{"formula": "Ga2CuZnSc4", "sg": "P4/mmm", "xc": "r²SCAN-L", "mean density of states in a window of roughly ±0.2 eV centred on E_F [states/eV per atom]": 0.730}
{"formula": "AlPt5Ti4", "sg": "P4/mmm", "xc": "DFT (PBEsol)", "mean density of states in a window of roughly ±0.2 eV centred on E_F [states/eV per atom]": 0.836}